Simulation summary

Formula & Symmetry & System & Method & Remark & Result \\
\hline
alpha-quartz GeO2 & P3121 & vacancy of O next to interstitial H, charge 0, spin 1/2, about C1 symmetry, nucleus: O with 2 Ge at 1.72 to 1.81 Å, 1.81 Å from the atom with the most spin & PBEsol on HSE06 geometries & this charge is never the stable one & isotropic hyperfine interaction with the oxygen-17 nucleus -35.1 MHz; b(¹⁷O) in A∥ = a + 2b -11.0 MHz; eQV_zz/h at the ¹⁷O nucleus -6.69 MHz; Voronoi spin population of the atom 0.067 electrons \\
(11-20) surface of α-AlF3 & - & ligand transfer F* + Sn(acac)2 → acac* + SnF(acac), which hands acac to a top Al atom (originally bonded to 5 F), A = 1.39 nm² per surface cell & r²SCAN+rVV10 & not checked against measurements & adsorption energy E_ads prior to reaction, with negative values for exothermic adsorption -2.59 eV; reaction energy from the separated reactants to the separated products -1.74 eV; reaction energy before product desorption, relative to the separated reactants -2.05 eV; product desorption energy 0.31 eV \\